First-principles data

Calculations on the vacancy-hydrogen pair (V_{Mg}–Hᵢ) in B1 magnesium oxide (charge +1, spin 1, about Cs symmetry, nucleus: Mg with 6 O at 2.00 to 2.23 Å, 4.81 Å from the atom with the most spin) with HSE06 (remark: HSE06, which gave the structure, may spread the hole too far; the isotropic part lacks core polarization) yield an isotropic ²⁵Mg hyperfine coupling a of 2.96 MHz and an axial ²⁵Mg hyperfine coupling b (A∥ = a + 2b) of -0.37 MHz. Calculations on the carbon-magnesium pair (CO–MgSi) in alpha-quartz silica (charge 0, spin 1, about C1 symmetry, nucleus: Mg with 4 O at 1.84 to 2.21 Å, part of the defect, 2.84 Å from the atom with the most spin) with DD-PBE0 on HSE06 geometries (remark: the ground state is unsure; the isotropic part lacks core polarization) yield an isotropic ²⁵Mg hyperfine coupling a of -1.19 MHz and an axial ²⁵Mg hyperfine coupling b (A∥ = a + 2b) of -0.20 MHz.